Simulation summary

tetragonal perovskite barium titanate; AM05; electron effective mass 0.60 m_e [measured: electron mass 6.5 m_e]